DFT (PBEsol) run on LaRhIn₂ [Cmcm], (001) slab, film 11.9 angstroms in thickness finished: DOS within ~0.2 eV of E_F = 0.656 states/eV per atom